DFT results

N12 run on ordered Ga2.5Al0.5NAs2 [#8], N-site S (S_N) (site 1 of 2), site fraction 1/6 finished: density of states within about 0.4 eV of the Fermi level = 0.114 states/eV per atom
PBEsol run on In3AlN3P [#156], In-site Sn (Sn_In) (next to 4 N), site fraction 1/12 finished: density of states within about 0.4 eV of the Fermi level = 0.142 states/eV per atom